spinel Lu2MgS4 / r²SCAN with the gap of HSE06, with independent particles / film's extinction coefficient k at 532 nm: 0.00 / film's refractive index n at 532 nm: 2.39
Bi2TiO5 [No. 36] / DFT-r2SCAN / lattice thermal conductivity in its best direction at 300 K by the Boltzmann equation in r2SCAN: 1.56 W/(m K)
Li3AuS2 [No. 72], (110) slab / DFT-r2SCAN / surface energy: 0.57 J/m²
MgGaAl [No. 141], (001) slab / DFT-r2SCAN / work function: 3.60 eV
SnNb2O6 (tin niobate) [No. 15], gap: HSE06, wavelength: 589, thickness: 500 / an independent-particle absorption spectrum (r²SCAN, shifted to HSE06's gap) / theoretical height of the onset of absorption above the band gap: 0.13 eV / refractive index at 589 nm: 2.60 / birefringence at 589 nm: 0.321
C6H2F4 (tetrafluorobenzene) [No. 14] / BSE on r²SCAN / linear dichroism of the C K edge: 14.80 Mb / depth of the C K edge's first peak under the conduction band by the Bethe-Salpeter equation: 4.3 eV
Mg2ZnS3 [No. 36], temperature: 300 / derived from AMSET without the carriers' screening of phonons (r²SCAN's bands fitted to HSE06's, with spin-orbit coupling), and from the phonons' Boltzmann equation (r²SCAN+rVV10) / peak figure of merit with holes at 600 K for the lattice scaled from 300 K: 0.065
Y3GaO6 [No. 36] / r²SCAN+rVV10 / largest acousto-optic figure of merit for longitudinal sound: 0.39 10⁻¹⁵ s³/kg / largest Brillouin figure n⁷p²/ρv: 34.8 10⁻⁹ m² s/kg / change of the mean refractive index with pressure: 0.79 10⁻³ per GPa / largest stress-optic coefficient: 3.93 per TPa
NaLa5Te8 [No. 82] / DFT-PBEsol / formation energy: -1.56 eV per atom
KTeCl5 [No. 9] / DFT-r2SCAN / volume: 31.3 Å³ per atom
CuIn3P2Te2 [No. 115] / DFT-r2SCAN / lattice thermal conductivity in its best direction at 300 K by the Boltzmann equation in r2SCAN: 12.71 W/(m K)
NdZnBi2 [No. 129], (101) slab / r²SCAN+rVV10 / surface energy: 0.55 J/m²
DyFe2Ge2 [No. 139] / DFT-r2SCAN / density: 8.40 g/cm³ / energy above competing phases: -32 meV/atom / states at Fermi level: 0.31 per eV per atom
Na2ZrTeO6 [No. 14], (111) slab / DFT-r2SCAN / surface energy: 1.44 J/m²
Bi2SnSe4 [No. 160] / DFT-HSE06 (remark: without spin-orbit coupling) / theoretical band gap: 0.00 eV
HgGa4Sb4Te [R3m] / r²SCAN+rVV10 / density: 6.15 g/cm³ / energy above competing phases: 15 meV/atom / cohesive energy: 2.85 eV/atom
BaNb5O8 [No. 83] / G₀W₀@r²SCAN / narrowing of the bands at the Fermi level by G0W0 from r2SCAN: -3 % / occupied bandwidth by G0W0 from r2SCAN: 8.16 eV / quasiparticle weight Z at the Fermi level by G0W0 from r2SCAN: 0.637
Sr6YAl(BO3)6 [No. 148] / DFT-r2SCAN (remark: without LO-TO splitting) / highest zone-center phonon: 1338 cm⁻¹
Ga2TeS2 [No. 109] / rev-vdW-DF2 / formation energy: -0.58 eV per atom
NaCl-type gadolinium bismuthide / Meep, on r²SCAN / wire-grid extinction ratio at 365 nm: 28.2 dB / wire-grid transmittance at 365 nm: 65 %
Ru4Rh5 [R-3m], spin-orbit: if heavy / isotropic Eliashberg theory in r²SCAN / superconducting temperature by isotropic Eliashberg theory: 0.9 K
Rb3CuTe2 [No. 167], (12-32) slab / r²SCAN+rVV10 / surface energy: 0.27 J/m²
Th2N2S [No. 164] / r²SCANh / theoretical least direct gap: 2.61 eV / theoretical band gap with spin-orbit coupling: 2.31 eV / density: 8.98 g/cm³ / energy above competing phases: -300 meV/atom; vs lab value: density 9.04 g/cm³ (Ce2O2S type, X-ray density, X-ray diffraction)
Tb4GeTe3 [Cmmm] / r²SCAN+rVV10 (remark: 4f moments left out) / magnetic moment: 0.00 μB per atom